First-principles data

| compound | symmetry | system | functional | remark | result |
|---|---|---|---|---|---|
| TiSi2 | Fddd, #70 | freestanding 1.7-nm-thick (001)-oriented thin film, with a the shortest axis and c the longest, 8 atomic layers, with 5.1 O atoms/nm² adsorbed in an ordered layer on the top face, 300 K, current along [100] | RPBE on rescaled r2SCAN geometries | not checked against measurements | G_ball/W 11.1 G₀/nm; area-specific ballistic conductance G_bal/A 0.498 ×10¹⁵ S/m²; (G_bal/A)/(G_bal/A)_bulk 0.753; conductivity normalised by its bulk value at the same constant τ 0.511; ballistic conductance relative to the clean film along the same crystal direction 0.935 |
| SrHfO3 perovskite | - | (111) film at -2% biaxial strain, space group P21/c, pseudocubic axes a ≤ b ≤ c | PBEsol on r2SCAN+rVV10 geometries | this method missed its lab check | ion-clamped dielectric constant in the a direction 4.43; b-axis optical permittivity 4.45; optical dielectric constant along the c axis 4.45 |